Simulation summary

W3CrO12 (P4/mmm); PBE; density of states within about 0.4 eV of the Fermi energy 0.294 states/eV per atom